{"compound": "wurtzite ZnO", "system": "Ru atom occupying a Zn lattice site, charge 0, spin 2, about Cs symmetry, nucleus: Zn with 4 O at 1.96 to 1.97 Å, 3.15 Å from the atom with the most spin, mean of 2 alike", "method": "HSE06", "remark": "the isotropic part lacks core polarization", "principal component of A(⁶⁷Zn) with the smallest absolute value [MHz]": -0.64, "⁶⁷Zn principal hyperfine coupling constant (intermediate in magnitude) [MHz]": -0.87, "largest-magnitude principal value of the ⁶⁷Zn hyperfine tensor [MHz]": -1.42}
{"compound": "InGaZnO4", "space_group": "P2/m", "system": "N on O's site next to N on O's site, Ga and Zn ordered in rows, charge +1, spin 1/2, on the O site with 2 Ga and 2 Zn at a mean 1.99 Å and the O site with 2 Ga and 2 Zn at a mean 1.99 Å, about C2h symmetry, nucleus: Zn with 4 O at 1.97 to 2.25 Å and 1 N at 2.29 Å, 2.29 Å from the atom with the most spin, mean of 4 alike", "method": "HSE06", "remark": "the isotropic part lacks core polarization", "principal component of A(⁶⁷Zn) with the smallest absolute value [MHz]": 15.8, "⁶⁷Zn principal hyperfine coupling constant (intermediate in magnitude) [MHz]": 16.3, "largest-magnitude principal value of the ⁶⁷Zn hyperfine tensor [MHz]": 23.2}